DFT results

According to r2SCAN, BaRu4Sb12 (Im-3) has a density of 8.06 g/cm³, an energy above competing phases of -25 meV/atom, a cohesive energy of 3.79 eV/atom and a states at Fermi level of 0.38 per eV per atom. According to r2SCAN, SrYNiCoO5 (P4mm, no. 99) has a density of 5.75 g/cm³, a cohesive energy of 5.62 eV/atom and a states at Fermi level of 0.21 per eV per atom. According to r2SCAN, BaCu2O4 (Cmmm, no. 65) has a density of 4.76 g/cm³, an energy above competing phases of 43 meV/atom and a cohesive energy of 4.43 eV/atom. At the r2SCAN level, ScReSi (P-62m) shows a density of 9.09 g/cm³, a cohesive energy of 6.05 eV/atom and a states at Fermi level of 0.80 per eV per atom. At the r2SCAN level, Mg4Pd7As6 (Im-3m, no. 229) shows a density of 7.53 g/cm³, an energy above competing phases of 15 meV/atom, a cohesive energy of 3.65 eV/atom and a states at Fermi level of 0.47 per eV per atom. At the r2SCAN+rVV10 level, Sr3CuAu2As3 (Cmcm, no. 63) shows a density of 7.40 g/cm³, an energy above competing phases of -1 meV/atom, a cohesive energy of 3.99 eV/atom and a states at Fermi level of 0.01 per eV per atom. At the r2SCAN+rVV10 level, NaTl2O2Cl3 (Pmmn) shows a density of 5.50 g/cm³, an energy above competing phases of 23 meV/atom and a cohesive energy of 3.11 eV/atom. According to r2SCAN+U+rVV10, NiHPO4·H2O (Cc) has a density of 2.88 g/cm³. According to r2SCAN+U, MnRuO4 (P21/c) has a density of 6.12 g/cm³ and an energy above competing phases of -6 meV/atom. At the r2SCAN level, Ba2CuReO6 (I4mm, no. 107) shows a density of 7.54 g/cm³, an energy above competing phases of -11 meV/atom and a cohesive energy of 5.51 eV/atom. According to r2SCAN+U+rVV10, Fe(OH)3·H2O (P1, no. 1) has a density of 2.94 g/cm³ and an energy above competing phases of 37 meV/atom. At the r2SCAN level, Cs3LiBS4 (P-1, no. 2) shows a density of 3.11 g/cm³ and a cohesive energy of 3.61 eV/atom. According to r2SCAN, Na4Au3 (P6/mmm, no. 191) has a density of 7.46 g/cm³, a cohesive energy of 2.36 eV/atom and a states at Fermi level of 0.253 per eV per atom. At the PBE+U level, La2CrTcO8 (P-1, no. 2) shows a density of 5.68 g/cm³. According to r2SCAN+rVV10, PbScSnF7 (P4/nmm, no. 129) has a density of 5.31 g/cm³, an energy above competing phases of 109 meV/atom and a cohesive energy of 4.82 eV/atom. At the r2SCAN level, LaPaOF5 (Amm2, no. 38) shows a density of 7.60 g/cm³, an energy above competing phases of 50 meV/atom and a cohesive energy of 6.41 eV/atom.